First-principles data

crystal	space group	system	method	result
FeCo$_{2}$Ni	P4/mmm	-	DFT (PBEsol)	magnetic moment 1.60 μB per atom
InAuAl$_{2}$P$_{4}$	Pmm2	-	DFT (r2SCAN)	density of states within about 0.2 eV of the Fermi level 0.340 states/eV per atom
Ge$_{2}$SeTe	-	two-dimensional structure	rev-vdW-DF2	electron affinity 3.87 eV
Cd$_{2}$Zn	I4/mmm	-	DFT (PBE)	density of states within about 0.2 eV of the Fermi level 0.356 states/eV per atom; mean Fermi velocity 12.90 10⁵ m/s; shear modulus (Hill average) 6.56 GPa; Young's modulus (Hill average) 19.00 GPa; elastic constant C11 71.68 GPa; elastic constant C12 63.99 GPa